First-principles data

Within r2SCAN, In5AlP4As2 (space group P3m1) (+2.4% biaxial strain in the (0001) plane) is found to have a volume of 26.6 Å³/atom.

Within HISS, WPt (space group Pmma) is found to have a volume of 15.0 Å³/atom.